Calculated properties

[optB86b-vdW] C4H12Br6O4Ta2 (P-1), biaxially strained by -4.5% in the (001) plane: calculated direct band gap = 2.535 eV
[DFT-PBEsol] HfTiCr4 (Pmma), -4.5% uniaxial strain along [100], other dimensions held: density of states N(E) averaged over approximately EF ± 0.4 eV = 0.681 states/eV per atom, strain energy = 28.04 meV atom⁻¹, uniaxial normal stress (compression negative) = -15.13 GPa
[DFT-HSE06] CuAg2NbS3Te (Cc): ρ_calc = 4.593 g/cm3, average distance from each atom to its closest neighbor = 2.405 angstrom, lattice constant a = 14.25 angstrom, lattice constant b = 8.651 angstrom, length of lattice vector c = 8.119 angstrom, β angle of the conventional unit cell = 120.5 °
[optB88-vdW] AlGaZnS4 (I-4), at p = 0.5 GPa: calculated direct band gap = 3.116 eV
[DFT-HSE06] ScSF (P4/nmm): volume per atom = 14 Å3/atom
[MVS] LiReO4 (lithium perrhenate) (I4_1cd) (remark: doubtful: the result may have an error that comes from the set-up or the analysis): me* = 3.06 m₀
[DFT-PBEsol] Al3GaP4 (Pmm2), biaxially strained by -1.5% in the (100) plane: volume per atom = 20 Å3/atom
[DFT-r2SCAN] Cu2Ag2Pd3 (C2/m): softest optical mode frequency at q = 0 (negative if unstable) = 91.50 cm⁻¹
[PET-MAD-S 1.6 (machine-learned potential)] Sn3Pb3STe5 (Cm), -0.8% biaxial strain in the (001) plane: volume per atom = 33 Å3/atom
[DFT-r2SCAN] NbV2TiO8 (P2/m): density of states N(E) averaged over approximately EF ± 0.4 eV = 0.357 states/eV per atom, spin polarisation of the electronic states near the Fermi level = 97.87 %, maximum atom-resolved spin moment = 1.413 μB
[DFT-PBEsol] Ir10VNb (C2/m), at the lattice parameters of ZrNbIr10: density of states N(E) averaged over approximately EF ± 0.4 eV = 0.760 states/eV per atom, G_VRH = 196.2 GPa, polycrystalline Young's modulus (Hill) = 482.2 GPa, ν_VRH = 0.229, longitudinal wave velocity of the polycrystalline aggregate = 5.350 km/s, S-wave velocity of the polycrystalline material = 3.173 km/s
[DFT-PBEsol] LuCo (Pm-3m) (remark: without LO-TO splitting): highest optical phonon frequency at Γ = 168 cm⁻¹